DFT results

We ran HSE06 on YMnF7 [P21/c] and found that its calculated smallest direct gap is 5.15 eV.

We ran HSE06 on Tl(NH3)2F [C2/c] and found that its calculated smallest direct gap is 4.16 eV, its calculated energy gap including spin-orbit interaction is 4.03 eV and its calculated E_g^dir (with SOC) is 4.04 eV.

We ran HSE06 on BiIn2GaS6 [C2/c] and found that its calculated smallest direct gap is 2.31 eV, its calculated energy gap including spin-orbit interaction is 1.89 eV and its calculated E_g^dir (with SOC) is 2.00 eV.

When Li3Sm2DyS6 [C2/m] is calculated with r²SCAN (remark: 4f levels left out), the calculated smallest direct gap is 2.67 eV.

When Yb2RhOsO6 [C2/m] is calculated with HSE06, the calculated smallest direct gap is 0.47 eV.

When Ca5TiN4F2 [Amm2] is calculated with HSE06, the calculated smallest direct gap is 2.86 eV and the calculated energy gap including spin-orbit interaction is 2.86 eV.

We ran r2SCAN+rVV10 on TlHgInI2 [P21/m] and found that its calculated smallest direct gap is 1.76 eV and its calculated energy gap including spin-orbit interaction is 1.44 eV.

We ran HSE06 on RhGeTe3 [R-3] and found that its calculated smallest direct gap is 1.23 eV, its calculated energy gap including spin-orbit interaction is 0.36 eV and its calculated E_g^dir (with SOC) is 1.12 eV.

We ran r2SCAN+U+rVV10 on NaIn2VCl6 [Pnnm] and found that its calculated smallest direct gap is 1.40 eV.

We ran HSE06 on RbAsBrF3 [P-1] and found that its calculated smallest direct gap is 5.25 eV and its calculated energy gap including spin-orbit interaction is 5.11 eV.

When Mn4(P4O13)(PO4)(P2O7) [P-1] is calculated with HSE06, the calculated smallest direct gap is 2.19 eV.

When Li3Pb2USe6 [C2/m] is calculated with r2SCAN+rVV10, the calculated smallest direct gap is 1.05 eV and the calculated energy gap including spin-orbit interaction is 0.91 eV.

We ran HSE06 on CuMgSi4O10 [P4/ncc] and found that its calculated smallest direct gap is 5.02 eV.

When CrMoF6 [R-3] is calculated with GW (G0W0@r2SCAN), the calculated smallest direct gap is 5.33 eV, the calculated energy gap including spin-orbit interaction is 4.42 eV, the abs(E_VBM↑ − E_VBM↓) is 1.09 eV, the CBM splitting between the two spin channels is 0.80 eV, the quasiparticle renormalization factor Z at the VBM is 0.76 and the quasiparticle weight at the conduction band minimum is 0.72.

When Ba2CuZn2P3 [P63/mmc] is calculated with r²SCAN, the calculated smallest direct gap is 0.33 eV.

We ran HSE06 on Ag2PtBr8 [C2/m] and found that its calculated smallest direct gap is 2.02 eV, its calculated energy gap including spin-orbit interaction is 1.84 eV and its calculated E_g^dir (with SOC) is 1.98 eV.

We ran HSE06 on Cs3SrSn2Cl9 [P-3m1] and found that its calculated smallest direct gap is 3.06 eV, its calculated energy gap including spin-orbit interaction is 2.87 eV and its calculated E_g^dir (with SOC) is 2.87 eV.

When half-Heusler YNiBi is calculated with GW (G0W0@r2SCAN), the calculated smallest direct gap is 1.03 eV, the quasiparticle renormalization factor Z at the VBM is 0.76, the quasiparticle weight at the conduction band minimum is 0.71 and the calculated E_g^dir (with SOC) is 0.91 eV.

We ran HSE06 on Cs3Fe2Cl9 [P6_3/mmc] and found that its calculated smallest direct gap is 3.15 eV.

We ran HSE06 on β-ReCl4 [P2/c] and found that its calculated smallest direct gap is 2.40 eV.

We ran HSE06 on C24H30N6O6S2 [P-1] and found that its calculated smallest direct gap is 2.85 eV and its calculated energy gap including spin-orbit interaction is 2.85 eV.

We ran HSE06 on K2TbErTe4 [P2/m] (remark: 4f levels left out) and found that its calculated smallest direct gap is 1.91 eV, its calculated energy gap including spin-orbit interaction is 1.60 eV and its calculated E_g^dir (with SOC) is 1.60 eV.

When EuCl3 [P2_1/m] is calculated with HSE06, the calculated smallest direct gap is 1.52 eV.

When Mg2Ga2Te2S3 [P-3m1] is calculated with HSE06, the calculated smallest direct gap is 2.85 eV, the calculated energy gap including spin-orbit interaction is 1.75 eV and the calculated E_g^dir (with SOC) is 2.61 eV.